DFT results

* SiO2 (amorphous, surface OH: 4.1 nm⁻²), band of the Si-H stretch of SiH3 bonded to O (the lower in wavenumber of 2 such; one mode per cell) at the reacting site after the step O-H* + SiH3(NiPr2) → O-SiH3* + HNiPr2, slab model with a cell area of 1.5 nm²: PBEsol (remark: one small patch, and a learned potential made the glass; the product may have lower forms) avg. bond length (stretching bonds) 1.510 angstrom